compound	space group	system	functional	remark	result	experiment
trigonal N3 V2 Zr1 (10-10)	P-3m1, no. 164	5.2 Å film	PBEsol	-	surface energy per unit area 2.26 J/m^2	-
monoclinic Nb1 O8 V3	C2/m, no. 12	W<sub>Nb</sub> defect, 1 in 4	PBEsol	-	a 9.213 angstrom; lattice parameter b 5.746 angstrom; c-axis length 4.616 angstrom; average nearest-neighbor distance at the 6-coordinate dopant site 1.927 angstrom; ΔV/V (per-atom volumes) -0.093 %	-
hexagonal diamond silicon (10-10)	-	6.7 Å film, hydrogen-capped	PBE0@PBE	doubtful: differences from other cells or methods may come from unequal k-meshes, smearings or other settings	computed min. direct gap 2.449 eV	bulk Si (diamond, Fd-3m): smallest direct gap 3.4 eV (approximate)
rhombohedral Al2 C1 S1	R3m, no. 160	P<sub>S</sub> defect, 14.3% P	LDA	-	density of states N(E) averaged over approximately E<sub>F</sub> ± 0.4 eV 0.175 states/eV per atom	-
monoclinic Pt1 S3 Se3 Sn2	Cm, no. 8	freestanding sheet, 2 layers	PBE	-	computed VBM–CBM gap 0.99 eV	-
rhombohedral La3 O6 Sc1	R3, no. 146	Zr<sub>La</sub> defect (site 3 of 3), 1 in 9	PBEsol	-	total spin magnetic moment of the cell 1 μ_B; largest atomic spin magnetic moment 0.342 μ_B	-
trigonal C1 N2 Zr3 (10-10)	P-3m1, no. 164	8.5 Å film	LDA	doubtful: it includes the strain energy of another functional's geometry	surface energy per unit area 3.15 J/m^2	-
tetragonal ordered Sn<sub>0.5</sub>Si<sub>0.5</sub>O<sub>2</sub>	P-42<sub>1</sub>m, no. 113	-	HSE06@PBE	-	computed min. direct gap 3.586 eV	-